DFT results

Crystal & Space group & Theory & Formation energy [eV/atom] \\
\hline
Ba4Ga3Pb & Pmm2 & MACE-MPA-0 (machine-learned potential) & -0.42 \\